DFT results

When Rh in an interstitial position (Rh_i) in sapphire (Al2O3) (M_tot = 0 μ_B at q = +3, M_tot = 1 μ_B at q = +2, metastable state at q = +2) is calculated with DD-r2SCAN (remark: from an extrapolated curve; such barriers missed their lab check, and real ones can be far lower), the classical thermal barrier for electron capture from the 1D configuration-coordinate model, starting charge state +3 is 2.40 eV. We ran r²SCAN on a Zr-for-La substitution (Zr_La) in hexagonal La2O3 (P-3m1) (M_tot = 0 μ_B at q = +1, M_tot = 1 μ_B at q = 0, metastable state at q = +1) (remark: the host also self-traps holes; such barriers missed their lab check, and real ones can be far lower) and found that its classical hole capture barrier at charge 0 from the configuration coordinate diagram is 2.20 eV. When Tc on Hf's site in baddeleyite-type HfO2 (net spin 1 μB at charge -4 and 0 μB at charge -5) is calculated with HISS (remark: one charge is never the lowest (negative U); such barriers missed their lab check, and real ones can be far lower), the classical thermal barrier for electron capture from the 1D configuration-coordinate model, starting charge state -4 is 0.02 eV and the Marcus barrier for electron capture in charge state -4 is 0.02 eV. When the complex formed by a Sc-for-Ga substitution and a N vacancy (Sc_Ga–V_N) in wurtzite GaN (M_tot = 1 μ_B at q = 0, M_tot = 2 μ_B at q = -1) is calculated with HSE (remark: the spin is unsure; such barriers missed their lab check, and real ones can be far lower), the classical thermal barrier for electron capture from the 1D configuration-coordinate model, starting charge state 0 is 0.11 eV and the Marcus barrier for electron capture in charge state 0 is 0.10 eV. When a Be-for-Si substitution (Be_Si) in 4H-SiC (Si_h site, net magnetic moment 1 μB when the charge is -1 and 0 μB when it is -2) is calculated with HISS (remark: such barriers missed their lab check, and real ones can be far lower), the classical thermal barrier for electron capture from the 1D configuration-coordinate model, starting charge state -1 is 0.60 eV, the Marcus barrier for electron capture in charge state -1 is 0.59 eV and the Marcus activation energy for hole capture by the defect in charge state -2 is 0.14 eV. We ran HISS on the complex formed by a B-for-Ge substitution and a Si vacancy (B_Ge–V_Si) in zinc-blende SiGe (ordered alloy, total magnetic moment 2 μB for q = -1 and 1 μB for q = -2) (remark: the spin is unsure; the pair isn't bound at some charges; from an extrapolated curve; such barriers missed their lab check, and real ones can be far lower) and found that its classical thermal barrier for electron capture from the 1D configuration-coordinate model, starting charge state -1 is 0.00 eV. When a S-for-N substitution (S_N) in beta-Si3N4 (nitrogen site having 3 silicon neighbours, mean distance 1.74 Å, excess of spin-up over spin-down worth 1 μB at charge -2 and 0 μB at charge -3, charge -3 relaxed to a metastable form) is calculated with DD-r2SCAN (remark: it has rearranged away from the named sites; one charge is never the lowest (negative U); such barriers missed their lab check, and real ones can be far lower), the classical thermal barrier for electron capture from the 1D configuration-coordinate model, starting charge state -2 is 0.17 eV and the Marcus barrier for electron capture in charge state -2 is 0.09 eV. When Ca in an interstitial position (Ca_i) in diamond cubic Si (Fd-3m) (M_tot = 0 μ_B at q = +2, M_tot = 1 μ_B at q = +1) is calculated with DD-r2SCAN (remark: from an extrapolated curve; such barriers missed their lab check, and real ones can be far lower), the classical thermal barrier for electron capture from the 1D configuration-coordinate model, starting charge state +2 is 1.06 eV. We ran r²SCAN on a Hg-for-Zr substitution (Hg_Zr) in m-ZrO2 (M_tot = 0 μ_B at q = 0, M_tot = 1 μ_B at q = -1, metastable state at q = 0) (remark: a lower electronic state was found; one charge is never the lowest (negative U); such barriers missed their lab check, and real ones can be far lower) and found that its classical thermal barrier for electron capture from the 1D configuration-coordinate model, starting charge state 0 is 1.76 eV. We ran HSE on the complex formed by H in an interstitial position and an O self-interstitial (H_i–O_i) in quartz (SiO2) (P3221) (M_tot = 1 μ_B at q = 0, M_tot = 0 μ_B at q = -1, metastable state at q = -1) (remark: such barriers missed their lab check, and real ones can be far lower) and found that its classical thermal barrier for electron capture from the 1D configuration-coordinate model, starting charge state 0 is 0.78 eV, its Marcus barrier for electron capture in charge state 0 is 0.99 eV and its Marcus activation energy for hole capture by the defect in charge state -1 is 0.11 eV. When Cr on Ga's site in β-Ga2O3 (C2/m) (on the Ga site with 6 O neighbours at a mean 2.00 Å, net spin 1 μB at charge +2 and 2 μB at charge +1, in a metastable form at charge +2) is calculated with DD-r2SCAN (remark: may be a broken-symmetry spin state; the carrier changes its orbital on the way; from an extrapolated curve; such barriers missed their lab check, and real ones can be far lower), the classical thermal barrier for electron capture from the 1D configuration-coordinate model, starting charge state +2 is 1.33 eV. When a Si-for-N substitution (Si_N) in w-AlN (M_tot = 3 μ_B at q = +2, M_tot = 2 μ_B at q = +1) is calculated with HISS (remark: the spin is unsure; such barriers missed their lab check, and real ones can be far lower), the classical hole capture barrier at charge +1 from the configuration coordinate diagram is 0.65 eV and the Marcus activation energy for hole capture by the defect in charge state +1 is 0.51 eV. When S on O's site in InGaZnO4 (P2/m) (with its cations ordered, on the O site with 1 Ga + 3 In neighbours at a mean 2.15 Å, net spin 1 μB at charge +5 and 0 μB at charge +4, in a metastable form at charge +4) is calculated with DD-r2SCAN (remark: it has rearranged away from the named sites; one charge is never the lowest (negative U); an unsure charge correction; from an extrapolated curve; such barriers missed their lab check, and real ones can be far lower), the classical thermal barrier for electron capture from the 1D configuration-coordinate model, starting charge state +5 is 0.29 eV.